bilayer α-In2Se3 with AbBcA BaCcB stacking (tetrahedral sides facing away from each other), anion sites in capitals, lowest plane first, at a biaxial strain of -1% | HSE06 on r2SCAN+rVV10 geometries (remark: not checked against measurements; a layer's own planes slip at some shifts, so it may keep its form only by symmetry) | average electrostatic potential at the top-layer atoms relative to the bottom-layer atoms 12.7 mV